Computed values

crystal; symmetry; case; method; remark; result
PbCs2Cl6; P-3m1; -; DFT-HSE06; -; calculated minimum direct band gap 2.791 eV
Zn3Ta; P63/mmc; (0001) surface, 11.1 Å slab; vdW-DF3-opt1; doubtful: it includes the strain energy of another functional's geometry; E_surf 2.05 J/m²